Simulation summary

a-InGaZnO4 with a surface OH coverage of 6.9 per nm², reaction [C4H9S]* + Hf(NMe2)4 → NMe2* + [C4H9S]Hf(NMe2)3 (Hf(NMe2)4 = tetrakis(dimethylamido)hafnium) at a full inhibitor layer of butanethiol (bound by BuSH + OH* → C4H9S* + H2O; 5.2 per nm²), less one molecule per cell,, 1.16 nm² supercell, gas pressure 10 Pa / transition-state theory on rev-vdW-DF2//r2SCAN+rVV10 (remark: not checked against measurements; from a constrained structure, not a true saddle; one patch of a glass that a learned potential made; the slab has a lower form; with estimated vibrations) / log10 of the rate constant from the adsorbed state in s⁻¹ at 250 °C: -6.2
CH3CH2I/Ru(0001) / rev-vdW-DF2 / change in zero-point vibrational energy (ZPVE) upon adsorption: -0.02 eV / total net Bader charge summed over the adsorbate atoms: 0.14 e / work function change upon adsorption at one adsorbate per 1.02 nm²: -1.08 eV / highest adsorbate normal-mode frequency (harmonic approximation): 3035 1/cm